Formula & Space group & Case & Theory & Remark & Result \\
\hline
rutile magnesium fluoride & - & W interstitial defect & r2SCAN meta-GGA & this charge state isn't settled & Bader charge of the W atom (defect charge -1) -0.51 e \\
cubic ordered AlSb$_{0.125}$As$_{0.875}$ & F-43m, No. 216 & W interstitial defect, atomically ordered alloy & r2SCAN meta-GGA & - & Bader charge of the W atom (defect charge +2) 0.00 e; Bader charge of the W atom (defect charge +1) -0.34 e; Bader charge of the W atom (defect charge 0) -0.66 e \\